Calculated properties

Task: estimate the DD-PBE0 on HSE06 geometries result for F on O's site next to N on O's site in HfZrO4 [Pc] (polar orthorhombic phase, Hf and Zr in alternate (001) planes, charge +1, spin 1/2, on the O site with 1 Hf and 2 Zr at a mean 2.11 Å and the O site with 2 Hf and 1 Zr at a mean 2.11 Å, about C1 symmetry, nucleus: O with 2 Hf at 2.04 to 2.17 Å and 1 Zr at 2.16 Å, 2.63 Å from the atom with the most spin) (remark: this charge is never the stable one).
Answer: ¹⁷O A_iso -16.6 MHz, axial component of the ¹⁷O hyperfine tensor, (A∥ − A_iso)/2 -8.37 MHz, ¹⁷O NQCC 1.71 MHz and local spin population from Voronoi analysis 0.049 electrons

Task: estimate the DFT (r2SCAN) result for Mo at the Cu(111)/TiN(111) coincidence interface with N-terminated TiN (solute replacing Cu, d = 0.3 Å from the interface plane, solute density 1/0.66 nm⁻², coincidence cell 4:3, twist 30°, ε(TiN) = -2.4%, -2.4%) (remark: not checked against measurements; an idealized interface, with no sites tried inside the TiN; the two sides sheared, so it depends on the coverage).
Answer: energy of the segregated solute minus that of the solute on a substitutional site in bulk Cu -1.62 eV

Task: estimate the r²SCAN ΔSCF on r²SCAN+rVV10 geometries result for a surface Si atom (bonded to O and 2 C, and to C of the adsorbate; 1.8 Å below the adsorbate-free surface's top heavy atom) beside reacted CO (turned into C2H3O (with CH3 from the slab, on Si)) on a-SiO₂ carrying 2.1 trimethylsilyloxy groups and 2.1 OH per square nanometre (adsorbed at an areal density of 0.69/nm²) (remark: its lab check passed, but had no case like this; one small patch, and a learned potential made the glass; the surface is metastable, as it has a lower form; other products may be lower).
Answer: Si 2p3/2 binding energy (referenced to the vacuum level of the adsorbate-free surface, calibrated to one measured line) 105.83 eV, Si 2p3/2 BE shift from the substrate signal -2.55 eV, initial-state contribution to the substrate-referenced silicon 2p3/2 binding-energy shift -2.11 eV and final-state (screening) contribution to the Si 2p3/2 binding energy shift from the substrate line -0.44 eV

Q: What does r²SCAN+rVV10 give for the Pt(111)/wz-Al₀.₆₇Sc₀.₃₃N(0001)/Pt(111) heterostructure under short-circuit conditions (8 cation planes thick, ordered alloy with zigzag chains of the rarer cation, fcc Pt strained to fit the film, abrupt single-domain model, polarized from bottom to top, with one N vacancy in the layer of cation plane 4 from the bottom, one per 55 Å², neutral cell, planes counted from the interface that the polarization points away from) (remark: not checked against measurements)?
A: The polar cation–anion off-centring along the film normal in cation layer 1 is 0.38 Å, the polar cation–anion off-centring along the film normal in cation layer 2 is 0.44 Å, the polar cation–anion off-centring along the film normal in cation layer 3 is 0.43 Å, the polar cation–anion off-centring along the film normal in cation layer 4 is 0.50 Å, the polar cation–anion off-centring along the film normal in cation layer 5 is 0.55 Å and the polar cation–anion off-centring along the film normal in cation layer 6 is 0.54 Å.

Task: estimate the LAK on r²SCAN geometries result for an O atom (bonded to 4 Zn; 2.80 Å from the defect) at an O vacancy holding two H (charge +2; as one H on metal and a hydroxyl; the missing O was bonded to 2 In and 2 Zn; nearest metals Zn at 1.9 Å, Zn at 1.9 Å, In at 2.6 Å, In at 2.9 Å and Zn at 3.3 Å) in In-Zn-O in the amorphous phase (In:Zn at. ratio 1:5) (remark: such values missed their lab check; a learned potential made the glass).
Answer: ¹⁷O quadrupole coupling C_Q (eQV_zz/h) 2.89 MHz

Task: estimate the harmonic transition-state theory on optB88-vdW//rev-vdW-DF2 result for Al–N(CH₃)₂ bond cleavage in Al(N(CH₃)₂)(EtCp)*, giving Al(EtCp)* and N(CH₃)₂*, on Al/Ru-terminated RuAl(110) (remark: the same calculation in rev-vdW-DF2 missed its lab check on barriers; an adsorbate's ring lies on the surface, and has nearly left its metal).
Answer: base-10 logarithm of the forward reaction rate constant in s⁻¹ at 200 °C 4.5, base-10 logarithm of the forward reaction rate constant in s⁻¹ at 300 °C 6.1 and base-10 logarithm of the forward reaction rate constant in s⁻¹ at 400 °C 7.3

Task: estimate the ωB97M-V/SMD//B3LYP-D4 result for TS2, oxidation of Si-Si by the HO₂⁻ ion in water, cluster Si(OH)₃-SiH₂SiH₃ (silicon model) (3 further explicit waters, etchant at 1 mol/L, multistep oxidation; at this point: Si-O forms, Si-Si breaks, O-O breaks and H transfer).
Answer: Si(central)–Si(leaving) Wiberg index 0.64, IAO-derived charge of the silicon center 1.62 e and IAO charge on the leaving Si 0.13 e

Task: estimate the HSE06-D3(BJ)//r²SCAN+rVV10 with a CCSD(T) cluster correction result for the etch step (*Si)GeH2Cl + H2O(g) → *SiH + GeH2Cl(OH)(g) (H2O breaking the last Ge-Si back bond) on H-terminated Si(111) (one H per surface Si atom) (1.15 nm² supercell) (remark: r2SCAN+rVV10 missed its lab check on barriers; a lower path may exist).
Answer: forward barrier from the adsorbed state 2.05 eV, relative TS energy (separated reactants = 0) 1.85 eV and reverse barrier height measured from the adsorbed product state 1.74 eV

Q: What does LAK on r²SCAN geometries give for an O atom (bonded to 3 Ga; 2.41 Å from the defect) at an O vacancy holding one H (charge -1; as H on metal; the missing O was bonded to 3 Ga; nearest metals Ga at 1.5 Å, Ga at 1.7 Å, Ga at 2.0 Å, Ga at 3.1 Å and Ga at 3.3 Å) in amorphous Ga2O3 (remark: such values missed their lab check; a learned potential made the glass; metals trap two of the electrons; the sign means little, as η is near 1)?
A: The ¹⁷O quadrupole coupling C_Q (eQV_zz/h) is 3.91 MHz.

Task: estimate the LAK on r²SCAN geometries result for an In atom (bonded to 5 O; 3.17 Å from the defect) at an O vacancy holding two H (charge 0; as two H on metals; the missing O was bonded to 1 In, 1 Ga and 2 Zn; nearest metals Ga at 1.6 Å, Zn at 1.9 Å, In at 2.5 Å, Zn at 2.7 Å and Zn at 3.4 Å) in amorphous In-Ga-Zn oxide (In:Ga:Zn = 4:2:3) (remark: such values missed their lab check, which had only other elements; a learned potential made the glass; the sign means little, as η is near 1).
Answer: ¹¹⁵In quadrupolar coupling constant C_Q -149 MHz

Q: What does r²SCAN ΔSCF give for the Al–C complex (Al_B–C_N) in hexagonal BN (at the measured lattice, charge +1, atom: Al with 3 N at 1.78 to 1.98 Å and 1 C at 1.91 Å, part of the defect) (remark: such values missed their lab check, which had only other elements)?
A: The Al 2p core-level shift with respect to Al_B in the 0 charge state is 1.38 eV, the initial-state contribution to the Al 2p core-level shift relative to substitutional Al on the B site in charge state 0 is 1.73 eV and the final-state contribution to the Al 2p core-level shift relative to Al on the B site in charge state 0 is -0.35 eV.

Task: estimate the DFT (r2SCAN) result for V_O with 2 added F near the a-HfO₂/a-InGa₃Zn₂O₈ interface (0.7 Å into the a-InGa₃Zn₂O₈ from interface 1) (remark: one site in one model; a nearby site is lower; a lower state of another sort isn't counted; a lower structure may be missing; not checked against measurements).
Answer: energy gained by binding 2 separate interstitial F atoms from 5.4 Å into a-InGa₃Zn₂O₈ (positive if bound), EF at the top of the a-InGa₃Zn₂O₈ valence band 1.77 eV

Task: estimate the RPBE on rescaled r²SCAN geometries result for an extra O atom in amorphous Ni60Nb40 (in one cell, at the most stable site, with nearby atoms Nb 2.14, Nb 2.18, Nb 2.25, Nb 2.26, Nb 2.26, Nb 2.72 Å away, without zero-point energy) (remark: not checked against measurements; a most stable site has a host atom moved to another place, and a lower one may have been missed; a learned potential made the glass).
Answer: dissolution energy per atom from gaseous triplet O₂ at the most stable site -3.03 eV

Q: What does ωB97X-D3(BJ) give for the protolysis transition state (NbBr₅ + CH₃CH(CH₃)OH → Nb(CH₃CH(CH₃)O)Br₄ + HBr, gas phase) (on the singlet potential energy surface)?
A: The bond-breaking Nb···Br distance is 2.90 Å, the Mayer bond order of the breaking Nb–Br bond is 0.55, the bond-breaking H···O distance is 1.38 Å, the Mayer bond order of the breaking H–O bond is 0.23, the forming Nb–O bond length is 1.96 Å and the Mayer bond order (MBO) of the Nb–O bond being formed is 0.76.

Q: What does DFT (r2SCAN) give for an O atom (bonded to 1 In and 3 Zn; 3.51 Å from the defect) at interstitial H (charge +1; as a hydroxyl; nearest metals Zn at 2.4 Å, Zn at 2.4 Å, Zn at 2.6 Å, Zn at 2.6 Å and In at 2.6 Å) in In-Zn-O in the amorphous phase (In:Zn at. ratio 1:3) (remark: such values missed their lab check; a learned potential made the glass)?
A: The ¹⁷O quadrupole coupling C_Q (eQV_zz/h) is 2.22 MHz and the asymmetry ηQ of the quadrupole coupling tensor is 0.40.

Task: estimate the LC-ωPBE-D3(BJ)/SMD//B3LYP-D4 result for Si–N bond cleavage in SiH(OH)₂-NHSiH₃ (a silicon nitride cluster model) by OH⁻ with N(CH₃)₄⁺ in aqueous solution (3 additional explicit water molecules, 1 M preassociated etchant, associative pathway) (remark: this method missed its lab check; the change with temperature is unreliable; ωB97M-V's Si-N barriers are far below those from measured etch rates).
Answer: log10 of the per-bond transition state theory rate in s⁻¹ at 80 °C with 1 M preformed etchant complex 3.6

Q: What does harmonic transition-state theory on optB88-vdW//rev-vdW-DF2 give for EtCp(ads) → cyclo[C(CH₂CH₂)CHCHCHCH](ads) + H(ads) on Ir(100) (remark: the same calculation in rev-vdW-DF2 missed its lab check on barriers)?
A: The base-10 logarithm of the forward reaction rate constant in s⁻¹ at 200 °C is 7.4, the base-10 logarithm of the forward reaction rate constant in s⁻¹ at 300 °C is 8.2, the base-10 logarithm of the forward reaction rate constant in s⁻¹ at 400 °C is 8.8 and the log10 of the reverse rate constant in s⁻¹ at 300 °C, per site at unit coverages is 4.8.

Task: estimate the DFT (r2SCAN) result for a Ga atom (bonded to 6 O at 1.87 to 2.25 Å) in In-Ga-O in the amorphous phase (In:Ga at. ratio 1:2) (defect-free quenched configuration #6) (remark: such values missed their lab check; a learned potential made the glass).
Answer: C_Q (e²qQ/h) of ⁷¹Ga -27.7 MHz and asymmetry ηQ of the quadrupole coupling tensor 0.39

Q: What does ωB97M-V/SMD//B3LYP-D4 give for the aqueous cleavage of the Si-O bond of SiF3-OAl(OH)3⁻ (a cluster model of a silicate of Al) by water (model with 3 extra explicit waters, reacting associatively in pure water) (remark: this method missed its lab check; in ωB97M-V/SMD it lies below a neighboring minimum, so is no barrier from that side; includes the metal's uptake of water; the metal may hold too few waters; forms with a further bridge, which can be much lower, were left out)?
A: The Gibbs free energy of TS5 (H transfer) relative to the separated reactants at 25 °C is 29.9 kJ/mol.

Task: estimate the hybrid DFT (HSE06) result for the In–N complex (In_Ge–N_Ge) in diamond-cubic Ge (at the measured lattice, charge -1, spin 1/2, about C3v symmetry, nucleus: Ge with 4 Ge at 2.45 to 2.48 Å, 4.21 Å from the atom with the most spin, mean of 6 alike) (remark: the cell is far too small for this state; sensitive to the k-mesh; rough, as it's sensitive to the k-mesh; the isotropic part lacks core polarization).
Answer: isotropic ⁷³Ge hyperfine constant -22.4 MHz and ⁷³Ge axial hyperfine parameter b (defined by A∥ = a + 2b) -0.62 MHz

Q: What does DFT (r2SCAN) give for Ta on Sc's site in cubic Sc2O3 [Ia-3] (on the 24d site with 6 O neighbours at a mean 2.12 Å) (remark: this charge state isn't settled)?
A: The Bader charge of the Ta atom in charge state -2 is 1.50 e.

Task: estimate the G0W0@ωB97X-D3(BJ)//ωB97X-D3(BJ) result for gaseous Ru(PhEt) (name: (ethylbenzene)ruthenium) (remark: not checked against measurements).
Answer: ionization energy of occupied level 19, counted from the highest, degenerate levels grouped 15.6 eV, ionization energy of occupied level 20, counted from the highest, degenerate levels grouped 17.0 eV, ionization energy of occupied level 21, counted from the highest, degenerate levels grouped 18.9 eV, ionization energy of occupied level 22, counted from the highest, degenerate levels grouped 19.6 eV, ionization energy of occupied level 23, counted from the highest, degenerate levels grouped 20.6 eV and ionization energy of occupied level 24, counted from the highest, degenerate levels grouped 23.2 eV

Q: What does r²SCAN+rVV10 give for the ligand transfer F* + NbCl5 → Cl* + NbFCl4, which hands Cl to a top Al atom (originally bonded to 6 F) on α-AlF₃(011̄2) at its sixfold-coordinated site (surface unit cell of 1.92 nm²) (remark: this method missed its lab check on barriers; a higher saddle may lie on the way; a lower path may exist; a more strongly bound state lies off this path)?
A: The maximum energy climb along the path through desorption, from any state to a later one is 1.91 eV.

Q: What does PBEsol on r²SCAN geometries give for vacancy-mediated Re diffusion in RhAl [Pm3̄m] (Rh sublattice, paired with V_Rh, rich limits at the elemental references or the onset of spontaneous vacancy formation, other compounds not considered) (remark: the same calculation in r2SCAN missed its lab check; diffusion in real samples may be far faster)?
A: The activation energy of diffusion with equilibrium vacancies, Rh-rich is 6.44 eV and the activation energy of diffusion with equilibrium vacancies, Al-rich is 4.50 eV.

Task: estimate the r²SCAN-D4/SMD//B3LYP-D4 result for NH₂O⁻-mediated Si–Ge bond scission in the SiGe model cluster Si(GeH₃)₃-GeH₃ in water (3 additional explicit water molecules, 1 M etchant, associative mechanism) (remark: this method missed its lab check; the change with temperature is unreliable; ωB97M-V's barriers for Ge and SiGe are far above those from measured etch rates).
Answer: log10 of the reaction rate per bond in 1/s from the Eyring equation at 80 °C with 1 M etchant 1.1

Q: What does r²SCAN+rVV10 give for a shorted capacitor of polar (Pca21) Hf0.5Zr0.5O2 (001) between Pd(110) electrodes (8 cation planes thick, ordered alloy, fcc Pd strained to fit the film, abrupt single-domain model, polarization counted from cubic fluorite, polarized from bottom to top, with one O moved from the film's outermost layer into the electrode at the bottom interface, one per 79 Å², neutral cell, planes counted from the interface that the polarization points away from) (remark: not checked against measurements; an electrode reconstructed; the defect may be spread over several sites)?
A: The layer-resolved defect-induced band shift vs. EF (cation layer 7) is -0.07 eV and the layer-resolved defect-induced band shift vs. EF (cation layer 8) is -0.02 eV.

Q: What does r²SCAN+rVV10 give for one S atom on free-standing monolayer 1H-WSe₂ with a double Se vacancy spanning both faces at minimum separation (remark: bonds of the sheet break open; only between two bound sites, not for getting free; assumes that the spin changes freely; leaving the opening costs more)?
A: The ΔZPE of the barrier for passing through the sheet, from the landing site is -0.01 eV.

Q: What does LAK on r²SCAN geometries give for a Zn atom (bonded to 3 O; to 4 O without the defect; 1.61 Å from the defect) at an O vacancy (charge 0; the missing O was bonded to 1 Ga and 3 Zn; nearest metals Zn at 1.6 Å, Ga at 1.6 Å, Zn at 1.8 Å, Ga at 3.0 Å and Zn at 3.0 Å) in Ga-Zn-O in the amorphous phase (Ga:Zn at. ratio 1:1) (remark: such values missed their lab check; a learned potential made the glass)?
A: The ⁶⁷Zn NMR quadrupolar coupling parameter C_Q is -14.6 MHz.

Task: estimate the PBE0-D3(BJ)/SMD//B3LYP-D4 result for the aqueous reaction CH3C(O)OOH + GeF2(OH)(SiH3) → CH3COOH + GeF2(OH)(OSiH3) (undissociated molecules at 1 mol/L in pure water, no explicit solvent) (remark: checked against only a few measurements).
Answer: free energy of reaction ΔGr (T = 25 °C) -398.9 kJ/mol

Task: estimate the LAK with a full core hole on r²SCAN geometries result for an O atom (of a hydroxyl; neighbours Ga at 2.05 Å (which has 6 O), In at 2.26 Å (5 O), In at 2.54 Å (5 O); H at 0.984 Å; 0.98 Å from the defect) at interstitial H (charge +1; as a hydroxyl; nearest metals Ga at 2.4 Å, In at 2.6 Å, Zn at 2.6 Å, Ga at 2.8 Å and In at 3.1 Å) in amorphous In-Ga-Zn oxide (In:Ga:Zn = 3:2:1) (1 eV broadening, energy scale calibrated to ZnO's measured peak) (remark: such values missed their lab check; a learned potential made the glass).
Answer: O K-edge absorption threshold (taken at a cross-section of 0.25 Mb) 533.08 eV, spectral centroid Ec of the oxygen K-edge absorption in the range 528 to 548 eV 539.06 eV, photon energy of the 1st of 3 absorption maxima at the oxygen K edge 536.0 eV, energy position of oxygen K-edge XANES peak 2 of 3 538.6 eV and O K-edge photoabsorption peak location (no. 3 of 3) 541.1 eV

Task: estimate the hybrid DFT (HSE06) result for the Mn–F complex (Mn_Ga–Fᵢ) in hexagonal GaN (0 charge state, S = 3/2, symmetry close to Cs).
Answer: total spin population on the F atoms 0.00 electrons, total spin population on the Ga atoms 0.08 electrons, total spin population on the Mn atoms 3.27 electrons and total spin population on the N atoms -0.35 electrons

Q: What does RPBE//rev-vdW-DF2 give for the reaction SiH3Cl* → SiH3* + Cl* on Ni-terminated δ-Ni2Si(100) (axes b < a < c) precovered with 5.7 Cl per nm² (1.05 nm² surface supercell) (remark: the layer rearranges into a higher form than its reference, and a lower one may exist; the barrier may be too high, as the path starts above the reactants' lowest state)?
A: The activation energy from the adsorbed reactant is 0.55 eV.